compound	space group	functional	result
PaSiO4F	#12	r2SCAN meta-GGA	n(O 2p) per atom summed over filled states 4.8; occupied O 2p band centre relative to the VBM -2.34 eV; n(F 2p) per atom summed over filled states 5.4; occupied F 2p band centre relative to the VBM -3.20 eV
Ti2Co2Sn	Cmmm	r2SCAN meta-GGA	n(Ti 3d) per atom summed over filled states 2.9; Ti 3d-band center vs. EF (occupied states) -2.06 eV; n(Co 3d) per atom summed over filled states 7.9; Co 3d-band center vs. EF (occupied states) -2.17 eV; n(Sn 5s) per atom summed over filled states 1.5; Sn 5s-band center vs. EF (occupied states) -7.90 eV
barium strontium platinum germanide (BaSrPtGe)	#160	r2SCAN+rVV10	n(Ge 4p) per atom summed over filled states 3.6; Ge 4p-band center vs. EF (occupied states) -2.53 eV
potassium silver bromide (KAgBr4)	#15	r2SCAN+rVV10	n(K 3p) per atom summed over filled states 6.0; occupied K 3p band centre relative to the VBM -12.01 eV; n(Ag 4d) per atom summed over filled states 9.4; occupied Ag 4d band centre relative to the VBM -4.08 eV; n(Br 4p) per atom summed over filled states 5.4; occupied Br 4p band centre relative to the VBM -1.42 eV
Zr2CoCu	P21/m	r2SCAN meta-GGA	n(Zr 4d) per atom summed over filled states 3.2; Zr 4d-band center vs. EF (occupied states) -2.05 eV; n(Co 3d) per atom summed over filled states 7.9; Co 3d-band center vs. EF (occupied states) -1.87 eV; n(Cu 3d) per atom summed over filled states 9.6; Cu 3d-band center vs. EF (occupied states) -3.69 eV
La-Mo-Fe compound LaMoFe11	#44	r2SCAN meta-GGA	n(La 5d) per atom summed over filled states 2.7; La 5d-band center vs. EF (occupied states) -2.40 eV; n(La 4f) per atom summed over filled states 0.2; La 4f-band center vs. EF (occupied states) -1.52 eV; n(Mo 4d) per atom summed over filled states 5.4; Mo 4d-band center vs. EF (occupied states) -2.75 eV
MgIrP	P21/c	r2SCAN meta-GGA	n(Ir 5d) per atom summed over filled states 8.2; Ir 5d-band center vs. EF (occupied states) -3.57 eV; n(P 3p) per atom summed over filled states 3.7; P 3p-band center vs. EF (occupied states) -5.78 eV
scandium cobalt boride (Sc3CoB7)	#63	r2SCAN meta-GGA	n(Sc 3d) per atom summed over filled states 1.9; Sc 3d-band center vs. EF (occupied states) -2.87 eV; n(Co 3d) per atom summed over filled states 7.7; Co 3d-band center vs. EF (occupied states) -2.85 eV; n(B 2p) per atom summed over filled states 2.6; B 2p-band center vs. EF (occupied states) -4.53 eV
rubidium calcium bismuth oxide (Rb3Ca2BiO6)	#12	r2SCAN meta-GGA	n(Rb 4p) per atom summed over filled states 6.0; occupied Rb 4p band centre relative to the VBM -9.86 eV; n(Bi 6s) per atom summed over filled states 1.0; occupied Bi 6s band centre relative to the VBM -7.87 eV; n(Bi 6p) per atom summed over filled states 1.2; occupied Bi 6p band centre relative to the VBM -2.96 eV
Zr-Rh-Pd compound Zr4RhPd	#124	r2SCAN meta-GGA	n(Zr 4d) per atom summed over filled states 3.0; Zr 4d-band center vs. EF (occupied states) -1.59 eV; n(Rh 4d) per atom summed over filled states 8.3; Rh 4d-band center vs. EF (occupied states) -3.17 eV; n(Pd 4d) per atom summed over filled states 9.2; Pd 4d-band center vs. EF (occupied states) -3.95 eV
Co-Ru-Al compound CoRu3Al4	#139	r2SCAN meta-GGA	n(Co 3d) per atom summed over filled states 8.0; Co 3d-band center vs. EF (occupied states) -1.45 eV; n(Ru 4d) per atom summed over filled states 7.6; Ru 4d-band center vs. EF (occupied states) -2.19 eV; n(Al 3p) per atom summed over filled states 2.0; Al 3p-band center vs. EF (occupied states) -3.78 eV
C6H4O4N2·2H2O	P-1	r2SCAN+rVV10	n(N 2p) per atom summed over filled states 3.4; occupied N 2p band centre relative to the VBM -3.72 eV